DFT results

With r2SCAN, we obtain for Sr<sub>2</sub>RhPt (Amm2) an elastic constant C<sub>11</sub> of 104 GPa, an elastic constant C<sub>12</sub> of 18.8 GPa, an elastic constant C<sub>13</sub> of 43.8 GPa, an elastic constant C<sub>22</sub> of 77.3 GPa, an elastic constant C<sub>23</sub> of 36.1 GPa and an elastic constant C<sub>33</sub> of 67.0 GPa.